Simulation summary

| formula | space group | case | functional | remark | formation energy [eV] |
|---|---|---|---|---|---|
| MgZnIn4O8 | R3m | neutral O vacancy (next to 3 In and 1 Zn), 28-atom cell, from the pure elements | LDA | doubtful: it includes the strain energy of another functional's geometry | 4.35 |
| YPt4GaAl2 | R-3m | neutral missing Y atom (VY), 32-site supercell, all Δμ = 0 relative to the elemental phases | TM | doubtful: it includes the strain energy of another functional's geometry | 5.84 |
| TaNb2P3 | Cm | neutral Nb-on-Ta antisite (site 2 of 2), 48-atom cell, from the pure elements | GGA-PBEsol | doubtful: it relaxed to a cell whose proportions differ from the given one's by over 8% | -0.15 |
| Ge4Si7C | R3 | neutral missing Si atom (VSi) (site 2 of 5), 24-site supercell, all Δμ = 0 relative to the elemental phases | HSE | doubtful: it includes the strain energy of another functional's geometry | 2.62 |
| Y3RhAl3Sn2 | P31m | neutral Y interstitial, 27-atom cell, from the pure elements | PET-OMat-S (machine-learned potential) | doubtful: a label or description may not fit the structure that was computed | 2.90 |
| Ta3S2 | I4/mmm | neutral C interstitial (C_i), 25-site supercell, all Δμ = 0 relative to the elemental phases | rVV10 | - | 1.54 |
| Sr2Pt3GaSi4 | P-4m2 | neutral antisite Ga on the Si sublattice (GaSi) (site 3 of 3), 30-site supercell, all Δμ = 0 relative to the elemental phases | r²SCAN | - | -0.11 |
| Ti2As | P31m | neutral missing As atom (VAs) (site 2 of 2), arsenic-rich, 54 atoms/cell | r2SCAN+D3(BJ) | - | 3.68 |